[HSE06 hybrid DFT] tetragonal (P42/nmc) ZrO2:Y,H with Y at a cation-site fraction of 3.12% and H at an anion-site fraction of 1.56%, σ = 0, single SQS configuration, Zr31YO63H (remark: not checked against measurements): shortest edge length of the pseudo-cubic unit cell = 5.081 Å, intermediate-length cell edge in the pseudocubic setting = 5.081 Å, length of the longest pseudocubic cell edge = 5.203 Å
[r2SCAN+rVV10] short-circuited TiC(111)/Hf0.5Zr0.5O2(001)/TiC(111) capacitor with a polar Pca2_1 film and Ti-terminated electrodes, 8 cation planes thick, ordered alloy, rock-salt TiC strained to fit the film, abrupt single-domain model, polarization counted from cubic fluorite, polarized from bottom to top, with one O moved from the film's outermost layer into the electrode at the bottom interface, one per 79 Å², neutral cell, planes counted from the interface that the polarization points away from (remark: not checked against measurements; an electrode reconstructed; the defect may be spread over several sites; the film became distorted at an interface): band shift due to the defect at cation plane 7, relative to EF = 0.03 eV, band shift due to the defect at cation plane 8, relative to EF = 0.02 eV
[transition-state theory on RPBE//r2SCAN+rVV10] bare tetragonal W2N(001), of the β-Mo2N type, etch step HF(g) → F (on 1 W) + H (on 1 N) (HF splitting its H-F bond, starting over W and N), 1.46 nm² cell (remark: not checked against measurements; its electronic state is in doubt; the surface is metastable, as it has a lower form): log10 of the gas-surface reaction rate per open site in s⁻¹ at 1 Torr and 600 °C, gas phase as the initial state = 2.4
[optB88-vdW//rev-vdW-DF2] the reaction Cu(hfac)(cod)* → Cu(CF3C(O)CC(CF3)O)(cod)* + H* on Al-terminated θ-CuAl2(001) precovered with 3.8 C2H5 per nm², 1.83 nm² cell, cod: 1,5-cyclooctadiene, hfac: hexafluoroacetylacetonate (remark: the same calculation in rev-vdW-DF2 missed its lab check on clean surfaces' barriers; the surface itself rearranges; the layer rearranges into a higher form than its reference, and a lower one may exist; it binds differently on the clean surface): ETS(covered) − ETS(clean), both relative to the gas phase = 1.14 eV